Simulation summary

Compound, Case, Method, Remark, Thermodynamic threshold energy at 0 K [eV]
the gas-phase ion-pair formation e⁻ + TiF4(py) → TiF3(py)⁺ + F⁻ + e⁻, py: pyridine, r²SCAN-D4//ωB97X-D3(BJ), not checked against measurements, 8.67